ordered W0.0625Mo0.9375 (Cmmm); r2SCAN meta-GGA; stiffness matrix element C44: 169 GPa; stiffness matrix element C55: 109 GPa; stiffness matrix element C66: 111 GPa
Mn4SiO4(TeO3)Cl2 (P21/m); r2SCAN+U+rVV10; stiffness matrix element C11: 154 GPa; stiffness matrix element C12: 70.5 GPa; stiffness matrix element C13: 48.3 GPa; stiffness matrix element C22: 115 GPa; stiffness matrix element C23: 49.2 GPa; stiffness matrix element C33: 66.8 GPa
Rb2K2RuO4 (C2/m); r2SCAN meta-GGA; stiffness matrix element C11: 53.8 GPa; stiffness matrix element C12: 21.9 GPa; stiffness matrix element C13: 25.3 GPa; stiffness matrix element C22: 87.8 GPa; stiffness matrix element C23: 14.9 GPa; stiffness matrix element C33: 72.8 GPa
TmMnGe (P-62m); r2SCAN meta-GGA; stiffness matrix element C11: 134 GPa; stiffness matrix element C12: 52.0 GPa; stiffness matrix element C13: 60.6 GPa; stiffness matrix element C33: 164 GPa; stiffness matrix element C44: 80.7 GPa